First-principles data

crystal & case & theory & remark & result \\
\hline
Al substituting for Si at the Σ5 (310)[001] symmetric tilt grain boundary in fluorite CoSi2 & boundary loaded with 1.12 solute atoms per nm² & LAK + Landauer transport & the same calculation in r2SCAN missed its lab check on pure metals' clean boundaries; a lower structure may exist; may not be converged & solute-induced increase in specific grain boundary resistance -0.010 fΩ m²; ASR (area-specific resistance) 2.46 fΩ m²; average reflection probability R 65.9 %; area-normalised Landauer conductance, G/A 0.2682 ×10¹⁵ S/m² \\
Sc substituting for Al at the asymmetric 35.4° grain boundary (1 -4 1)/(-11 -4 5) (Σ27) in L12 Al3Sc & lowest arrangement found, 3.76 antisite atoms per nm² & PBEsol + Landauer transport & the same calculation in r2SCAN missed its lab check on pure metals' clean boundaries; includes any change in the boundary's own structure & solute-induced increase in specific grain boundary resistance 0.33 fΩ m² \\
Ni solute at the (10-11)[1-210] STGB in hcp Ru & on Ru sites, solute coverage 7.6 atoms/nm² & r2SCAN + Landauer transport & this method missed its lab check on pure metals' clean boundaries; may not be converged & solute-induced increase in specific grain boundary resistance 0.081 fΩ m²; ASR (area-specific resistance) 0.365 fΩ m²; average reflection probability R 37.2 %; area-normalised Landauer conductance, G/A 1.019 ×10¹⁵ S/m² \\
Mn on the Ni site at the Σ3 (111)[1-10] symmetric tilt grain boundary of CsCl-type NiAl & boundary loaded with 7.04 solute atoms per nm² & LDA + Landauer transport & the same calculation in r2SCAN missed its lab check on pure metals' clean boundaries; what a magnetic solute adds depends strongly on the functional; may not be converged & solute-induced increase in specific grain boundary resistance 0.428 fΩ m²; ASR (area-specific resistance) 1.11 fΩ m²; average reflection probability R 54.5 %; area-normalised Landauer conductance, G/A 0.4935 ×10¹⁵ S/m² \\